K2Pd5Se6 (space group P-3m1), element: Pd / r2SCAN / average screening contribution to the Pd 3d5/2 shift 0.53 eV
Tl2Pd5Se6 (space group P-3m1), element: Pd / r2SCAN / average screening contribution to the Pd 3d5/2 shift 0.39 eV
KPd2Se3 (space group P-3m1), element: Pd / r2SCAN / average screening contribution to the Pd 3d5/2 shift 1.12 eV
Pa2Pd2Bi (space group P4/mbm), element: Pd / r2SCAN / average screening contribution to the Pd 3d5/2 shift 0.59 eV
Th2Pd2Bi (space group P4/mbm), element: Pd / r2SCAN / average screening contribution to the Pd 3d5/2 shift 0.70 eV